| Formula | Space group | experimental value | Theory | Result |
|---|---|---|---|---|
| AsSe$_{3}$Y$_{4}$ | P4/mmm, no. 123 | - | r²SCAN | density 5.75 g/cm³; energy above competing phases 13 meV/atom; cohesive energy 5.36 eV/atom; states at Fermi level 0.43 per eV per atom |
| Au$_{3}$NiY$_{4}$ | Pmm2, no. 25 | - | r²SCAN | density 9.09 g/cm³; energy above competing phases 12 meV/atom; cohesive energy 4.71 eV/atom; states at Fermi level 0.63 per eV per atom |
| Br$_{2}$Ti | P6$_{3}$/mmc, no. 194 | Br2Ti (CdI2 type, P-3m1): density = 4.66 g/cm³ (X-ray diffraction) | r2SCAN+D4 | density 4.74 g/cm³; energy above competing phases 50 meV/atom |
| CuF$_{6}$Ti | P$\bar{1}$, no. 2 | - | r2SCAN+U | density 3.70 g/cm³ |
| CoFe$_{4}$Si$_{2}$V | R3m, no. 160 | - | r²SCAN | density 7.30 g/cm³; cohesive energy 4.99 eV/atom; states at Fermi level 0.649 per eV per atom |
| Cd$_{2}$Ni$_{3}$O$_{8}$Te | P4$_{3}$32, no. 212 | - | r2SCAN+U | density 6.45 g/cm³; energy above competing phases 14 meV/atom |
| BiPt$_{2}$Ra$_{6}$Tl | Amm2, no. 38 | - | r2SCAN+rVV10 | density 8.19 g/cm³; energy above competing phases 34 meV/atom; cohesive energy 3.38 eV/atom; states at Fermi level 0.36 per eV per atom |
| BFeTi | P$\bar{6}$2m, no. 189 | - | r²SCAN | density 6.29 g/cm³; energy above competing phases 74 meV/atom; cohesive energy 5.77 eV/atom; states at Fermi level 0.29 per eV per atom |